formula	symmetry	case	theory	remark	result	expt.
3R-MoS2	R3m	sheet, 4 layers	PBE+D3(BJ)	doubtful	conduction band minimum below the vacuum level 4.42 eV	MoS2 (P63/mmc): electron affinity 4 eV
Al3Ga3As3SbP2	#157	-	DFT-r2SCAN	-	atomic volume 22.8 Å³/atom	-
Ga2SiTe	#156	(11-20) surface plane, 8.3 Å film	DFT-PBEsol	-	conduction band minimum below the vacuum level 4.06 eV	-
cesium lithium bromide (CsLiBr2)	#129	-	PET-OMat-S (machine-learned potential)	-	ΔHf -1.79 eV atom⁻¹	-
Zn2CdS2Se	#44	-	PBE+D3	-	calculated maximum gap around the Fermi energy 1.278 eV; calculated energy of the lowest unoccupied state relative to the highest occupied state 1.278 eV	-
PtSnS2Se2	#12	-	PBE+D3(BJ)	without LO-TO splitting	top zone-centre optical mode 316 1/cm	-
intermetallic PdNi	#166	-	DFT-PBEsol	-	DOS within ~0.4 eV of EF 1.472 states/eV per atom; spin polarization near EF -60.51 %; maximum local spin moment 0.803 Bohr magnetons	-
indium gallium nitride (In2GaN3)	#186	carbon on the nitrogen site (C_N) (next to 1 Ga and 3 In), 16.7% C	DFT-PBE	doubtful	net spin magnetisation per cell 0.235 Bohr magnetons; maximum local spin moment 0.133 Bohr magnetons	-
half-Heusler CoTiSb	-	neutral titanium-on-antimony antisite (Ti_Sb), 24-atom cell	DFT-PBEsol	-	maximum local spin moment 0.218 Bohr magnetons	-
Hg5Zn4S3Te6	#1	-	PET-OMat-S (machine-learned potential)	-	ΔHf -0.29 eV atom⁻¹	-
lead cadmium telluride (PbCdTe2)	#166	-	DFT-PBEsol	-	lattice constant a 4.406 Å; c 21.48 Å; ρ 7.930 g/cm^3; nearest-neighbor distance averaged over all atoms 3.067 Å; smallest interatomic separation 3.021 Å	-
ZnCdSeTe	#25	bismuth on the selenium site (Bi_Se), 12.5% Bi	DFT (LDA)	-	calculated maximum gap around the Fermi energy 0.369 eV; calculated energy of the lowest unoccupied state relative to the highest occupied state 0.000 eV	-
GeSiO4	C2221	(110) surface, 5.0 Å film	DFT (LDA)	-	ionization potential (IP) 8.70 eV	-
tungsten molybdenum sulfide (WMoS4)	#51	neutral tungsten vacancy (V_W), 24-atom cell, from the pure elements	rev-vdW-DF2	doubtful	E_f 6.45 eV	-
Ga3P2As	#156	(11-20) surface plane, 7.7 Å film	HSE06@PBE	-	calculated energy gap 1.71 eV	-
ε-Cu3Sn	Pmmn	(100) surface, 4.3 Å film	DFT-r2SCAN	-	DOS within ~0.2 eV of EF 0.497 states/eV per atom	-
hafnium tin sulfide (HfSnS4)	#74	(110) surface plane, 10.3 Å film	PET-OMAD-S (machine-learned potential)	-	surface energy σ 0.46 J m⁻²	-
scandium aluminum nitride (ScAlN2)	#123	neutral nitrogen vacancy (V_N) (next to 4 Al and 2 Sc), 32-atom cell, from the pure elements	MACE-MPA-0 (machine-learned potential)	-	E_f 1.36 eV	-
indium gallium aluminum nitride (InGa6AlN8)	#111	-	DFT-PBE	-	lattice constant a 4.595 Å; c 9.172 Å	-
Mo2S3Se	C2/m	sheet, 2 layers	PBE+D3(BJ)	-	ionization potential (IP) 4.95 eV	-
3R-NbS2	#160	-	PBE+D3(BJ)	-	atomic volume 18.4 Å³/atom	-
hafnium zirconium selenide (HfZr2Se6)	#148	2D sheet, 4 layers	PBE+D3(BJ)	-	cleavage energy Ecl 0.47 J m⁻²	-
yttrium niobium oxide (Y3NbO7)	#63	-	rSCAN	doubtful: it includes the strain energy of another functional's geometry	ΔHf -3.70 eV atom⁻¹	-
Cu2GeTe3	Imm2	-	DFT-PBEsol	-	DOS within ~0.2 eV of EF 0.176 states/eV per atom	-
BN	#216	-	DFT-HSE06	-	calculated energy gap 5.79 eV	band gap 6.17 eV (cubic, single crystal, indirect, derived from free exciton emission, cathodoluminescence)
SiGe3C4	#215	bismuth on the silicon site (Bi_Si), 1 in 4	r2SCAN+rVV10	doubtful: the moment doesn't fit the electron count, so bands are partly filled on this k-mesh	net spin magnetisation per cell 0.778 Bohr magnetons; maximum local spin moment 0.102 Bohr magnetons	-
Al2NP	P3m1	(11-20) surface, 5.2 Å film	DFT-PBE	doubtful: it includes the strain energy of another functional's geometry	surface energy σ 0.66 J m⁻²	-
Al4AsPSb2	#6	-	MACE-MPA-0 (machine-learned potential)	-	atomic volume 25.5 Å³/atom	-
TiVSe2Te2	Pm	sheet, 1 layer	PBE+D3(BJ)	-	calculated energy gap 0.00 eV	-
CoNiSi2	P21	(001) surface, 13.4 Å film	optB86b-vdW	-	DOS within ~0.2 eV of EF 0.493 states/eV per atom	-
A15 CoV3	-	neutral vanadium-on-cobalt antisite, 32-atom cell, Co-rich	DFT-PBEsol	-	E_f 1.27 eV	-
CsCl-type PdLi	-	-	DFT-r2SCAN	doubtful: it includes the strain energy of another functional's geometry	ΔHf -0.39 eV atom⁻¹	-